Computed values

cubic titanium carbide (100)/cubic cadmium telluride (100) stack by r²SCAN+rVV10 (remark: this method failed a lab check: work of separation) => ideal work of separation (W_sep) 0.53 J/m^2
Si/Ge on Si0.5625Ge0.4375(001) by HSE06+SOC => CBM of Ge relative to Si 0.658 eV, VBM of Si relative to Ge -0.821 eV, calculated bandgap of Si 0.835 eV, calculated bandgap of Ge 0.672 eV [experiment: the interface of Ge with Si: conduction band offset 0.16 eV (Si's edge is the higher, average over several interfaces, amorphous or crystalline overlayers, photoemission); the interface of Si with Ge: valence band offset 0.83 eV (Ge's edge is the higher, (100) face, pseudomorphic, strained Ge on Si substrate, X-ray photoelectron spectroscopy)]
Be substituting for Al or In at the In0.5Al0.5As/InP(001) interface, 1.43×10¹⁴/cm² by r2SCAN meta-GGA => interface segregation energy with respect to a bulk-like site in InP -0.12 eV, interface segregation energy with respect to a bulk-like site in In0.5Al0.5As -0.03 eV, partitioning energy (bulk In0.5Al0.5As minus bulk InP) -0.09 eV
cubic aluminum antimonide (110)/tetragonal CdZnTe2 (112) [zincblende (110)] by r²SCAN+rVV10 (remark: not checked against measurements) => VBM of AlSb relative to CdZnTe2 0.27 eV, CBM of AlSb relative to CdZnTe2 0.41 eV
amorphous P0.6Ti0.4O2.3 on GaN by dielectric-dependent PBE0 (remark: a learned potential made the glass) => calculated Eg,ins 6.306 eV
cubic hafnium oxide (110)/rhombohedral rhodium trifluoride (10-14) stack by r²SCAN+rVV10 => ideal work of separation (W_sep) 3.31 J/m^2, minimum distance across the interface d_min 2.00 Å, interface dipole potential -2.71 eV
PtSn2/AlGaAs2 (110) stack by r²SCAN with HSE06 band edges (remark: this method failed its lab check) => electron Schottky barrier 0.99 eV, hole Schottky barrier 0.75 eV
InGaAs (In fraction 0.6875)–In0.9375Al0.0625As0.3125P0.6875 heterointerface on InP(001) by HSE06+SOC => CBM of In0.9375Al0.0625As0.3125P0.6875 relative to In0.6875Ga0.3125As 0.345 eV, VBM of In0.6875Ga0.3125As relative to In0.9375Al0.0625As0.3125P0.6875 0.327 eV, calculated bandgap of In0.6875Ga0.3125As 0.477 eV, calculated bandgap of In0.9375Al0.0625As0.3125P0.6875 1.149 eV
cubic magnesium aluminate (111)/orthorhombic tantalum(V) nitride (110) by r²SCAN+rVV10 with HSE06 band edges => VBM of MgAl2O4 relative to Ta3N5 -1.83 eV, CBM of MgAl2O4 relative to Ta3N5 3.21 eV
NaNb0.5Sb0.5O3–BiAlO3 heterointerface on NaNb0.5Sb0.5O3(001) by a dielectric-dependent hybrid+SOC => VBM of NaNb0.5Sb0.5O3 relative to BiAlO3 -0.948 eV, calculated bandgap of NaNb0.5Sb0.5O3 4.894 eV, calculated bandgap of BiAlO3 2.880 eV
BaO-terminated cubic perovskite-structured barium stannate (001) with an iridium (111) overlayer by r²SCAN+rVV10 (remark: the interface didn't stay intact) => interfacial distance 2.39 Å
Fm-3m Mg2Si(110) on F-43m ZnTe(110) by r²SCAN+rVV10 with HSE06 band edges => VBM of Mg2Si relative to ZnTe 0.86 eV, CBM of Mg2Si relative to ZnTe -0.63 eV
hexagonal aluminum nitride (11-20)/cubic niobium (100) stack by r²SCAN+rVV10 (remark: an idealized interface; this method failed its lab check) => inverse interface capacitance 1/Ci (ions relaxed) -1.1 m²/F, added EOT (electronic + ionic response) -0.4 Å
film of copper on a-SiO2 by r²SCAN with HSE06 band edges (remark: a learned potential made the glass; doubtful) => hole Schottky barrier 5.068 eV
cubic chromium (110)/trigonal titanium disulfide (0001) stack by r²SCAN+rVV10 => minimum distance across the interface d_min 2.28 Å, interface dipole potential -1.22 eV
Pd3P on c-BN(110) by r2SCAN meta-GGA => interface energy 3.64 J/m^2